Simulation summary

Task: estimate the B3LYP-D4/C-PCM with 12 explicit outer waters result for aqueous-phase [V(OH)3(H2O)3] (octahedral, triplet).
Answer: mean V–OH bond distance 1.942 Å, d_avg(V–OH₂) 2.158 Å, mean number of solute–H···OH₂ hydrogen bonds to the outer waters 6.5 and mean number of HOH···solute hydrogen bonds from the outer waters 5.5